DFT results

Pt3CuAl4 in Pmmm by MS1 => density of states within about 0.2 eV of the Fermi level 0.249 states/eV per atom
HfNb₂N in P4/nmm, No. 129 by AM05 (remark: doubtful: the average over energy may be far from the value at the Fermi level itself, and can even change the other way) => density of states within about 0.2 eV of the Fermi level 0.792 states/eV per atom
Ti₂InGa in P4/mmm, No. 123 by r²SCAN => density of states within about 0.2 eV of the Fermi level 0.641 states/eV per atom, mean Fermi velocity 3.708 10⁵ m/s, shear modulus (Hill average) 68.27 GPa, Young's modulus (Hill average) 171.0 GPa, elastic constant C11 208.9 GPa, elastic constant C12 64.46 GPa
BaGe in P-1 by GGA-PBEsol => density of states within about 0.2 eV of the Fermi level 0.503 states/eV per atom, shear modulus (Hill average) 15.07 GPa, Young's modulus (Hill average) 38.86 GPa, Poisson's ratio (Hill average) 0.289, longitudinal speed of sound in a polycrystal 2.936 km/s, transverse speed of sound in a polycrystal 1.598 km/s